DFT results

When IrZn (P-6m2) is calculated with DFT-PBEsol, the maximum-to-minimum directional resistivity ratio is 3.23, the phonon-limited resistivity along the most conductive direction at room temperature is 4.77 μΩ·cm and the electrical resistivity of a square nanowire 8 nm wide at room temperature is 9.0 μΩ·cm.
We ran DFT-PBEsol on Ba2BiSb2 (Immm, no. 71) and found that its maximum-to-minimum directional resistivity ratio is 10.39, its phonon-limited resistivity along the most conductive direction at room temperature is 63.90 μΩ·cm, its electrical resistivity of a square nanowire 8 nm wide at room temperature is 70.3 μΩ·cm, its τ_Drude(300 K) is 3.0 fs, its plasma frequency (PBEsol) is 3.60 eV and its resistivity due to phonon scattering at 77 K, calculated with Ziman's formula is 29.47 μΩ·cm.
We ran DFT-PBEsol on MgHg2 (I4/mmm, no. 139) and found that its maximum-to-minimum directional resistivity ratio is 1.56, its phonon-limited resistivity along the most conductive direction at room temperature is 10.51 μΩ·cm, its electrical resistivity of a square nanowire 8 nm wide at room temperature is 22.6 μΩ·cm, its τ_Drude(300 K) is 8.6 fs, its plasma frequency (PBEsol) is 6.90 eV and its resistivity due to phonon scattering at 77 K, calculated with Ziman's formula is 2.77 μΩ·cm.
When Li3IrPd2 (P-6m2, no. 187) is calculated with DFT-r2SCAN, the maximum-to-minimum directional resistivity ratio is 36.62, the electron transport lifetime τtr at room temperature (Drude model, r2SCAN) is 21.1 fs and the ρ(300 K) for 8 nm × 8 nm wire from r2SCAN is 8.7 μΩ·cm.
We ran DFT-PBEsol on Ta2ReRu (Fm-3m, no. 225) and found that its maximum-to-minimum directional resistivity ratio is 1.00, its phonon-limited resistivity along the most conductive direction at room temperature is 29.32 μΩ·cm, its electrical resistivity of a square nanowire 8 nm wide at room temperature is 42.1 μΩ·cm, its τ_Drude(300 K) is 5.7 fs, its plasma frequency (PBEsol) is 5.39 eV and its resistivity due to phonon scattering at 77 K, calculated with Ziman's formula is 4.88 μΩ·cm.
When WCoP2 (P63/mmc, no. 194) is calculated with DFT-PBEsol, the maximum-to-minimum directional resistivity ratio is 1.47, the phonon-limited resistivity along the most conductive direction at room temperature is 20.11 μΩ·cm and the electrical resistivity of a square nanowire 8 nm wide at room temperature is 28.8 μΩ·cm.
We ran DFT-PBEsol on V4AuAlC2 (P-6m2, no. 187) and found that its maximum-to-minimum directional resistivity ratio is 3.12, its phonon-limited resistivity along the most conductive direction at room temperature is 15.29 μΩ·cm and its electrical resistivity of a square nanowire 8 nm wide at room temperature is 26.3 μΩ·cm.
We ran DFT-PBEsol on ScNb3H8 (Pm-3m, no. 221) and found that its maximum-to-minimum directional resistivity ratio is 1.00, its phonon-limited resistivity along the most conductive direction at room temperature is 28.89 μΩ·cm, its electrical resistivity of a square nanowire 8 nm wide at room temperature is 43.1 μΩ·cm, its τ_Drude(300 K) is 11.1 fs, its plasma frequency (PBEsol) is 3.91 eV and its resistivity due to phonon scattering at 77 K, calculated with Ziman's formula is 4.56 μΩ·cm.
When LiCeNi2P2 (P-3m1, no. 164) is calculated with DFT-PBEsol, the maximum-to-minimum directional resistivity ratio is 2.29, the phonon-limited resistivity along the most conductive direction at room temperature is 56.68 μΩ·cm, the electrical resistivity of a square nanowire 8 nm wide at room temperature is 75.2 μΩ·cm, the τ_Drude(300 K) is 14.1 fs, the plasma frequency (PBEsol) is 2.23 eV and the resistivity due to phonon scattering at 77 K, calculated with Ziman's formula is 11.13 μΩ·cm.
We ran DFT-PBEsol on LiNi2Si (Fm-3m) and found that its maximum-to-minimum directional resistivity ratio is 1.00, its phonon-limited resistivity along the most conductive direction at room temperature is 6.03 μΩ·cm, its electrical resistivity of a square nanowire 8 nm wide at room temperature is 14.7 μΩ·cm, its τ_Drude(300 K) is 16.7 fs, its plasma frequency (PBEsol) is 6.96 eV and its resistivity due to phonon scattering at 77 K, calculated with Ziman's formula is 0.78 μΩ·cm.
When cubic Laves phase LaPt2 is calculated with DFT-PBEsol, the maximum-to-minimum directional resistivity ratio is 1.00, the phonon-limited resistivity along the most conductive direction at room temperature is 29.18 μΩ·cm and the electrical resistivity of a square nanowire 8 nm wide at room temperature is 52.5 μΩ·cm.
When ThS (thorium monosulfide) (Fm-3m, no. 225) is calculated with DFT-PBEsol, the maximum-to-minimum directional resistivity ratio is 1.00, the phonon-limited resistivity along the most conductive direction at room temperature is 6.95 μΩ·cm and the electrical resistivity of a square nanowire 8 nm wide at room temperature is 16.3 μΩ·cm.
When V2GeC (P63/mmc) is calculated with DFT-PBEsol, the maximum-to-minimum directional resistivity ratio is 1.39, the phonon-limited resistivity along the most conductive direction at room temperature is 20.68 μΩ·cm and the electrical resistivity of a square nanowire 8 nm wide at room temperature is 31.7 μΩ·cm.
We ran DFT-PBEsol on ScPt5Al2 (I4/mmm) and found that its maximum-to-minimum directional resistivity ratio is 1.42, its phonon-limited resistivity along the most conductive direction at room temperature is 9.60 μΩ·cm, its electrical resistivity of a square nanowire 8 nm wide at room temperature is 29.0 μΩ·cm, its τ_Drude(300 K) is 24.6 fs, its plasma frequency (PBEsol) is 4.08 eV and its resistivity due to phonon scattering at 77 K, calculated with Ziman's formula is 2.26 μΩ·cm.
We ran DFT-PBEsol on Ag6CdSb (Pmm2, no. 25) and found that its maximum-to-minimum directional resistivity ratio is 1.73, its phonon-limited resistivity along the most conductive direction at room temperature is 7.49 μΩ·cm, its electrical resistivity of a square nanowire 8 nm wide at room temperature is 17.2 μΩ·cm, its τ_Drude(300 K) is 13.2 fs, its plasma frequency (PBEsol) is 6.12 eV and its resistivity due to phonon scattering at 77 K, calculated with Ziman's formula is 2.07 μΩ·cm.
We ran DFT-PBEsol on LiPd3H2 (Cmmm, no. 65) and found that its maximum-to-minimum directional resistivity ratio is 2.12, its phonon-limited resistivity along the most conductive direction at room temperature is 9.70 μΩ·cm, its electrical resistivity of a square nanowire 8 nm wide at room temperature is 18.8 μΩ·cm, its τ_Drude(300 K) is 16.2 fs, its plasma frequency (PBEsol) is 4.82 eV and its resistivity due to phonon scattering at 77 K, calculated with Ziman's formula is 1.39 μΩ·cm.
When Hf2Ge (I4/mcm, no. 140) is calculated with DFT-PBEsol, the maximum-to-minimum directional resistivity ratio is 2.70, the phonon-limited resistivity along the most conductive direction at room temperature is 12.78 μΩ·cm, the electrical resistivity of a square nanowire 8 nm wide at room temperature is 18.9 μΩ·cm, the τ_Drude(300 K) is 15.3 fs, the plasma frequency (PBEsol) is 3.81 eV and the resistivity due to phonon scattering at 77 K, calculated with Ziman's formula is 3.81 μΩ·cm.
When LaCoGe2 (Cmcm, no. 63) is calculated with DFT-PBEsol, the maximum-to-minimum directional resistivity ratio is 4.70, the phonon-limited resistivity along the most conductive direction at room temperature is 18.26 μΩ·cm and the electrical resistivity of a square nanowire 8 nm wide at room temperature is 26.8 μΩ·cm.
When Ti3TaC4 (Pm-3m, no. 221) is calculated with DFT-PBEsol, the maximum-to-minimum directional resistivity ratio is 1.00, the phonon-limited resistivity along the most conductive direction at room temperature is 13.37 μΩ·cm and the electrical resistivity of a square nanowire 8 nm wide at room temperature is 20.1 μΩ·cm.
We ran DFT-PBEsol on LuGe (Cmcm) and found that its maximum-to-minimum directional resistivity ratio is 6.06, its phonon-limited resistivity along the most conductive direction at room temperature is 10.82 μΩ·cm and its electrical resistivity of a square nanowire 8 nm wide at room temperature is 16.5 μΩ·cm.
When Ni3InSnSe2 (R-3m, no. 166) is calculated with DFT-PBEsol, the maximum-to-minimum directional resistivity ratio is 2.27, the phonon-limited resistivity along the most conductive direction at room temperature is 29.97 μΩ·cm, the electrical resistivity of a square nanowire 8 nm wide at room temperature is 44.9 μΩ·cm, the τ_Drude(300 K) is 9.7 fs, the plasma frequency (PBEsol) is 3.70 eV and the resistivity due to phonon scattering at 77 K, calculated with Ziman's formula is 6.68 μΩ·cm.
We ran DFT-PBEsol on Ba2Sb (I4/mmm, no. 139) and found that its maximum-to-minimum directional resistivity ratio is 14.61, its phonon-limited resistivity along the most conductive direction at room temperature is 96.81 μΩ·cm, its electrical resistivity of a square nanowire 8 nm wide at room temperature is 120.5 μΩ·cm, its τ_Drude(300 K) is 6.7 fs, its plasma frequency (PBEsol) is 2.28 eV and its resistivity due to phonon scattering at 77 K, calculated with Ziman's formula is 33.03 μΩ·cm.
We ran DFT-PBEsol on TaH (Cccm) and found that its maximum-to-minimum directional resistivity ratio is 1.31, its phonon-limited resistivity along the most conductive direction at room temperature is 8.18 μΩ·cm and its electrical resistivity of a square nanowire 8 nm wide at room temperature is 20.8 μΩ·cm.
We ran DFT-PBEsol on RbBi2 (Fd-3m, no. 227) and found that its maximum-to-minimum directional resistivity ratio is 1.00, its phonon-limited resistivity along the most conductive direction at room temperature is 32.12 μΩ·cm and its electrical resistivity of a square nanowire 8 nm wide at room temperature is 52.1 μΩ·cm.
We ran DFT-PBEsol on antiperovskite Sc3InN (Pm-3m) and found that its maximum-to-minimum directional resistivity ratio is 1.00, its phonon-limited resistivity along the most conductive direction at room temperature is 19.54 μΩ·cm and its electrical resistivity of a square nanowire 8 nm wide at room temperature is 44.4 μΩ·cm.
When MoSi2-type Ti2Zn (I4/mmm) is calculated with DFT-PBEsol, the maximum-to-minimum directional resistivity ratio is 1.09, the phonon-limited resistivity along the most conductive direction at room temperature is 44.95 μΩ·cm and the electrical resistivity of a square nanowire 8 nm wide at room temperature is 56.0 μΩ·cm.
When CsCl-type YAl is calculated with DFT-PBEsol, the maximum-to-minimum directional resistivity ratio is 1.00, the phonon-limited resistivity along the most conductive direction at room temperature is 20.42 μΩ·cm, the electrical resistivity of a square nanowire 8 nm wide at room temperature is 46.0 μΩ·cm, the τ_Drude(300 K) is 18.4 fs, the plasma frequency (PBEsol) is 3.61 eV and the resistivity due to phonon scattering at 77 K, calculated with Ziman's formula is 3.60 μΩ·cm.
We ran DFT-PBEsol on SrAg2 (Imma, no. 74) and found that its maximum-to-minimum directional resistivity ratio is 1.57, its phonon-limited resistivity along the most conductive direction at room temperature is 7.57 μΩ·cm, its electrical resistivity of a square nanowire 8 nm wide at room temperature is 21.9 μΩ·cm, its τ_Drude(300 K) is 25.4 fs, its plasma frequency (PBEsol) is 4.53 eV and its resistivity due to phonon scattering at 77 K, calculated with Ziman's formula is 1.97 μΩ·cm.
We ran DFT-PBEsol on KCu4S3 (P4/mmm, no. 123) and found that its maximum-to-minimum directional resistivity ratio is 5.54, its phonon-limited resistivity along the most conductive direction at room temperature is 47.73 μΩ·cm and its electrical resistivity of a square nanowire 8 nm wide at room temperature is 70.9 μΩ·cm.
When TcPoS (F-43m, no. 216) is calculated with DFT-PBEsol, the maximum-to-minimum directional resistivity ratio is 1.00, the phonon-limited resistivity along the most conductive direction at room temperature is 27.89 μΩ·cm and the electrical resistivity of a square nanowire 8 nm wide at room temperature is 120.3 μΩ·cm.